Computed values

Calculations on AlIn5P5As (P1, #1) with PET-OMAD-S (machine-learned potential) yield a longitudinal wave speed c_L in a polycrystal of 4.774 km/s, a polycrystalline transverse sound velocity of 2.563 km/s and a Debye temperature derived from elastic moduli of 291.7 K.

With PBE, we obtain for 3C-gallium phosphide a longitudinal wave speed c_L in a polycrystal of 6.053 km/s, a polycrystalline transverse sound velocity of 3.599 km/s and a Debye temperature derived from elastic moduli of 431.1 K. Measurements on it find a longitudinal speed of sound of 6.32 km/s (298 K), a transverse speed of sound of 3.75 km/s and a Debye temperature of 456 K (zincblende).

Calculations on zinc-blende gallium antimonide (F-43m, #216) with rev-vdW-DF2 (remark: doubtful) yield a longitudinal wave speed c_L in a polycrystal of 3.821 km/s, a polycrystalline transverse sound velocity of 2.161 km/s and a Debye temperature derived from elastic moduli of 229.8 K. As measured, it has a longitudinal speed of sound of 4.3 km/s, a transverse speed of sound of 2.52 km/s and a Debye temperature of 265 K.

With SevenNet-l3i5 (machine-learned potential), we obtain for KLaTi2O6 (Fm-3m, #225) a longitudinal wave speed c_L in a polycrystal of 7.710 km/s, a polycrystalline transverse sound velocity of 4.374 km/s and a Debye temperature derived from elastic moduli of 629.6 K.

With PBE, we obtain for InAl4Sb5 (Imm2, #44) a longitudinal wave speed c_L in a polycrystal of 4.325 km/s, a polycrystalline transverse sound velocity of 2.466 km/s and a Debye temperature derived from elastic moduli of 258.7 K.

With PET-OMat-S (machine-learned potential), we obtain for NaCl-type barium sulfide a longitudinal wave speed c_L in a polycrystal of 4.200 km/s, a polycrystalline transverse sound velocity of 2.404 km/s and a Debye temperature derived from elastic moduli of 246.3 K.

Calculations on L12 Fe3Ni with PBEsol yield a longitudinal wave speed c_L in a polycrystal of 5.943 km/s, a polycrystalline transverse sound velocity of 3.391 km/s and a Debye temperature derived from elastic moduli of 512.2 K.

With PBE, we obtain for Al3Co (Pm-3m) a longitudinal wave speed c_L in a polycrystal of 7.002 km/s, a polycrystalline transverse sound velocity of 3.787 km/s and a Debye temperature derived from elastic moduli of 525.9 K.

With PBEsol, we obtain for Y2TaNbO8 (C2, #5) a longitudinal wave speed c_L in a polycrystal of 6.218 km/s, a polycrystalline transverse sound velocity of 3.312 km/s and a Debye temperature derived from elastic moduli of 480.3 K.

With PET-OMat-S (machine-learned potential), we obtain for Al4In2As5P (Cm) a longitudinal wave speed c_L in a polycrystal of 5.140 km/s, a polycrystalline transverse sound velocity of 2.910 km/s and a Debye temperature derived from elastic moduli of 330.2 K.

With PET-MAD-S 1.6+D3(BJ) (machine-learned potential), we obtain for Al3InP2AsSb (Pmm2, #25) a longitudinal wave speed c_L in a polycrystal of 5.363 km/s, a polycrystalline transverse sound velocity of 2.980 km/s and a Debye temperature derived from elastic moduli of 342.0 K.

With PBE+D3(BJ), we obtain for aluminum antimonide (F-43m, #216) a longitudinal wave speed c_L in a polycrystal of 4.701 km/s, a polycrystalline transverse sound velocity of 2.629 km/s and a Debye temperature derived from elastic moduli of 283.1 K. Experiment gives it a longitudinal speed of sound of 4.91 km/s, a transverse speed of sound of 2.84 km/s and a Debye temperature of 292 K (zincblende, 300 K).

With PBEsol, we obtain for CoCu (P6_3/mmc, #194) a longitudinal wave speed c_L in a polycrystal of 5.632 km/s, a polycrystalline transverse sound velocity of 2.827 km/s and a Debye temperature derived from elastic moduli of 426.5 K.

With PBE, we obtain for Ga4Sb3As (P-43m, #215) a longitudinal wave speed c_L in a polycrystal of 4.127 km/s, a polycrystalline transverse sound velocity of 2.428 km/s and a Debye temperature derived from elastic moduli of 262.6 K.

Calculations on SnSi4Ge2C3 (Cm, #8) with PET-OMAD-S (machine-learned potential) yield a longitudinal wave speed c_L in a polycrystal of 7.077 km/s, a polycrystalline transverse sound velocity of 4.084 km/s and a Debye temperature derived from elastic moduli of 546.3 K.

With LDA, we obtain for zinc-blende InP (F-43m) a longitudinal wave speed c_L in a polycrystal of 4.876 km/s, a polycrystalline transverse sound velocity of 2.629 km/s and a Debye temperature derived from elastic moduli of 299.6 K. In experiments on it, the longitudinal speed of sound is 5.13 km/s (zincblende, 300 K), the transverse speed of sound is 3.1 km/s (zincblende, 300 K) and the Debye temperature is 420 K.

Calculations on AlInGaAs3 (Cc, #9) with PET-OMat-S (machine-learned potential) yield a longitudinal wave speed c_L in a polycrystal of 4.624 km/s, a polycrystalline transverse sound velocity of 2.625 km/s and a Debye temperature derived from elastic moduli of 295.3 K.

With PET-OMat-S (machine-learned potential), we obtain for In2Al3Ga3As8 (C2, #5) a longitudinal wave speed c_L in a polycrystal of 4.737 km/s, a polycrystalline transverse sound velocity of 2.698 km/s and a Debye temperature derived from elastic moduli of 304.9 K.

With WC, we obtain for Si7C (P-43m, #215) a longitudinal wave speed c_L in a polycrystal of 8.992 km/s, a polycrystalline transverse sound velocity of 5.314 km/s and a Debye temperature derived from elastic moduli of 676.3 K.

Calculations on cubic dicalcium silicide with MACE-MPA-0+D3(BJ) (machine-learned potential) yield a longitudinal wave speed c_L in a polycrystal of 6.594 km/s, a polycrystalline transverse sound velocity of 3.883 km/s and a Debye temperature derived from elastic moduli of 417.8 K.

With PBE, we obtain for B1 yttrium nitride a longitudinal wave speed c_L in a polycrystal of 7.442 km/s, a polycrystalline transverse sound velocity of 4.570 km/s and a Debye temperature derived from elastic moduli of 612.4 K.

With LDA, we obtain for Cu6Br5Cl (P31m) a longitudinal wave speed c_L in a polycrystal of 3.738 km/s, a polycrystalline transverse sound velocity of 1.365 km/s and a Debye temperature derived from elastic moduli of 168.0 K.

With PET-MAD-S 1.6 (machine-learned potential), we obtain for AlInGa4As6 (C222, #21) a longitudinal wave speed c_L in a polycrystal of 4.700 km/s, a polycrystalline transverse sound velocity of 2.710 km/s and a Debye temperature derived from elastic moduli of 311.8 K.

With rev-vdW-DF2, we obtain for rock-salt sodium hydride a longitudinal wave speed c_L in a polycrystal of 6.474 km/s, a polycrystalline transverse sound velocity of 4.123 km/s and a Debye temperature derived from elastic moduli of 566.0 K.